First-principles data

[HSE06] RbKSi₂H₆ (R-3m, #166): computed band-gap energy = 3.30 eV
[r2SCAN] Cu₇Sn₂S₈ (copper tin sulfide) (Pm, #6): E_form = -0.36 eV/atom